Calculated properties

monoclinic InGaAl₂B₂Sb₆ in #8 by BLYP => density of states within about 0.4 eV of the Fermi energy 0.075 states/eV per atom
monoclinic MgCd₃S₃Se in #8 by HSE => calculated bandgap energy 2.25 eV
orthorhombic Nb₂Pt₃ in #71 by GGA-PBEsol => ΔE_f -0.69 eV atom⁻¹
GaAlNP in Pmc21, at 9 GPa by r²SCAN => volume per atom 14.2 Å³/atom
tetragonal AgInAt₄ in #82, (001)-plane biaxial strain: +0.8% by GGA-PBEsol (remark: without LO-TO splitting) => ω_max(Γ) 151 1/cm
TiNbP2 in P-3m1 by r²SCAN => density of states within about 0.2 eV of the Fermi energy 0.810 states/eV per atom, mean carrier speed at the Fermi energy 3.129 10⁵ m/s, intraband plasma frequency ω_p (isotropic average) 4.068 eV, c-axis Drude plasma frequency 4.446 eV, ⟨ρλ⟩ (orientational average) 11.11 10⁻¹⁶ Ω m², (ρλ)_ab 12.68 10⁻¹⁶ Ω m²
tetragonal Ga₃P₂As in #115, same cell size and shape as In₃P₂As by HSE => calculated direct gap E_g,dir 0.335 eV
tetragonal FeCo₄Al₃ in #123 by GGA-PBEsol => ΔE_f -0.46 eV atom⁻¹